First-principles data

clean C54-TiSi2(001) slab, surface Ti atom (bonded to 7 Si, and to O of the adsorbate; level with the adsorbate-free surface's top heavy atom) beside reacted O3 (split into 3 × O (on Si and Ti)), coverage 0.64 per nm² | r2SCAN+rVV10 (remark: the thin slab distorts; the surface is metastable, as it has a lower form; other products may be lower) | Ti-Si bond length (min): 2.57 Å | largest bonded Ti–Si distance: 2.87 Å | Ti–O(ads) bond length: 1.91 Å